Simulation summary

[LAK on r2SCAN geometries] a-In-Zn-O (cation ratio In:Zn = 5:1), O atom (bonded to 4 In; 3.35 Å from the defect) at an O vacancy (charge 0; the missing O was bonded to 1 In and 2 Zn; nearest metals Zn at 1.6 Å, Zn at 1.6 Å, In at 1.8 Å, In at 3.1 Å and In at 3.6 Å) (remark: such values missed their lab check; a learned potential made the glass): quadrupole coupling C_Q of ¹⁷O = 2.23 MHz
[LAK on r2SCAN geometries] a-In-Ga-O (cation ratio In:Ga = 2:1), O atom (bonded to 3 In and 1 Ga at 2.07 to 2.30 Å), melt-quench model no. 5, without defects (remark: such values missed their lab check; a learned potential made the glass): quadrupole coupling C_Q of ¹⁷O = 2.49 MHz
[r2SCAN with semicore states] amorphous Ga-Zn oxide (Ga:Zn = 1:1), O atom (bonded to 1 Ga and 3 Zn at 1.88 to 2.11 Å) (the higher in coupling of 2 such), defect-free, quenched sample 4 (remark: such values missed their lab check; a learned potential made the glass): quadrupole coupling C_Q of ¹⁷O = 2.34 MHz
[r2SCAN with semicore states] a-InGaZnO (In:Ga:Zn = 3:2:1), O atom (bonded to 3 In and 1 Zn at 1.96 to 2.25 Å), melt-quench model no. 6, without defects (remark: such values missed their lab check; a learned potential made the glass): quadrupole coupling C_Q of ¹⁷O = 2.69 MHz
[LAK on r2SCAN geometries] a-In-Zn-O (cation ratio In:Zn = 1:2), O atom (bonded to 1 In and 4 Zn; to 1 In and 3 Zn without the defect; 2.89 Å from the defect) at an O vacancy holding one H (charge +1; as H on metal; the missing O was bonded to 1 In and 3 Zn; nearest metals Zn at 1.9 Å, Zn at 2.0 Å, In at 2.3 Å, Zn at 2.6 Å and Zn at 3.4 Å) (remark: such values missed their lab check; a learned potential made the glass): quadrupole coupling C_Q of ¹⁷O = -2.07 MHz
[LAK on r2SCAN geometries] a-InGaZnO (In:Ga:Zn = 3:1:1), O atom (bonded to 1 In and 2 Ga at 1.86 to 2.05 Å), melt-quench model no. 7, without defects (remark: such values missed their lab check; a learned potential made the glass): quadrupole coupling C_Q of ¹⁷O = 5.81 MHz
[r2SCAN with semicore states] amorphous In2O3 (a-In2O3), O atom (bonded to 3 In at 2.08 to 2.23 Å), melt-quench model no. 7, without defects (remark: such values missed their lab check; a learned potential made the glass): quadrupole coupling C_Q of ¹⁷O = -3.46 MHz
[LAK on r2SCAN geometries] a-Ga-Zn-O (cation ratio Ga:Zn = 1:2), O atom (bonded to 5 Zn; to 4 Zn without the defect; 3.59 Å from the defect) at an O vacancy holding two H (charge +2; as one H on metal and a hydroxyl; the missing O was bonded to 1 Ga and 3 Zn; nearest metals Ga at 1.7 Å, Zn at 2.1 Å, Zn at 2.3 Å, Zn at 2.9 Å and Ga at 3.4 Å) (remark: such values missed their lab check; a learned potential made the glass): quadrupole coupling C_Q of ¹⁷O = 2.01 MHz
[LAK on r2SCAN geometries] amorphous Ga2O3, O atom (bonded to 3 Ga at 1.89 to 1.90 Å), defect-free, quenched sample 7 (remark: such values missed their lab check; a learned potential made the glass): quadrupole coupling C_Q of ¹⁷O = 5.36 MHz
[DFT (r2SCAN)] a-InGaZnO (In:Ga:Zn = 5:1:3), O atom (bonded to 4 In; 2.75 Å from the defect) at an O vacancy holding one H (charge +1; as H on metal; the missing O was bonded to 4 In; nearest metals In at 2.0 Å, In at 2.0 Å, In at 2.3 Å, In at 3.6 Å and In at 3.6 Å) (remark: such values missed their lab check; a learned potential made the glass): quadrupole coupling C_Q of ¹⁷O = 2.21 MHz, field-gradient asymmetry η = 0.47
[HSE06 on r2SCAN geometries] a-InGaZnO (In:Ga:Zn = 3:1:2), O atom (neighbours Zn at 2.05 Å (which has 4 O), In at 2.08 Å (5 O), In at 2.13 Å (5 O), Zn at 2.21 Å (4 O); 2.48 Å from the defect) at an O vacancy (charge +2; the missing O was bonded to 2 In and 1 Zn; nearest metals Zn at 2.2 Å, In at 2.3 Å, In at 2.4 Å, Zn at 2.7 Å and In at 3.0 Å) (remark: such values missed their lab check; a learned potential made the glass; includes a lasting rearrangement of the glass): quadrupole coupling C_Q of ¹⁷O = -2.71 MHz, field-gradient asymmetry η = 0.47
[DFT (r2SCAN)] a-InGaZnO (In:Ga:Zn = 2:1:2), O atom (bonded to 2 Ga and 2 Zn; 3.99 Å from the defect) at interstitial H (charge -1; as H on metal; nearest metals Zn at 1.6 Å, In at 1.9 Å, Ga at 3.4 Å, Zn at 3.5 Å and Zn at 3.5 Å) (remark: such values missed their lab check; a learned potential made the glass; usually not the lowest form at this charge; the sign means little, as η is near 1): quadrupole coupling C_Q of ¹⁷O = -3.10 MHz, field-gradient asymmetry η = 0.94
[HSE06 on r2SCAN geometries] a-In-Zn-O (cation ratio In:Zn = 2:1), O atom (bonded to 3 In and 1 Zn; 3.76 Å from the defect) at an O vacancy holding one H (charge +1; as H on metal; the missing O was bonded to 2 In and 2 Zn; nearest metals Zn at 2.2 Å, Zn at 2.3 Å, In at 2.3 Å, In at 2.6 Å and In at 3.0 Å) (remark: such values missed their lab check; a learned potential made the glass): quadrupole coupling C_Q of ¹⁷O = -3.75 MHz
[LAK on r2SCAN geometries] a-InGaZnO (In:Ga:Zn = 2:1:3), O atom (bonded to 3 In and 1 Zn; 3.21 Å from the defect) at an O vacancy holding one H (charge -1; as H on metal; the missing O was bonded to 2 In, 1 Ga and 1 Zn; nearest metals In at 2.0 Å, In at 2.2 Å, Zn at 2.5 Å, Ga at 3.0 Å and Zn at 3.1 Å) (remark: such values missed their lab check; a learned potential made the glass; metals trap two of the electrons, and in HSE06 such forms are almost never as stable as charge +1): quadrupole coupling C_Q of ¹⁷O = 2.56 MHz
[HSE06 on r2SCAN geometries] a-Ga-Zn-O (cation ratio Ga:Zn = 1:5), O atom (bonded to 1 Ga and 3 Zn; 3.32 Å from the defect) at interstitial H (charge +1; as a hydroxyl; nearest metals Zn at 2.5 Å, Zn at 2.5 Å, Ga at 2.7 Å, Zn at 2.9 Å and Zn at 3.3 Å) (remark: such values missed their lab check; a learned potential made the glass; the sign means little, as η is near 1): quadrupole coupling C_Q of ¹⁷O = -2.73 MHz
[LAK on r2SCAN geometries] a-In-Zn-O (cation ratio In:Zn = 1:3), O atom (bonded to 1 In and 3 Zn at 2.01 to 2.18 Å), melt-quench model no. 5, without defects (remark: such values missed their lab check; a learned potential made the glass): quadrupole coupling C_Q of ¹⁷O = -2.77 MHz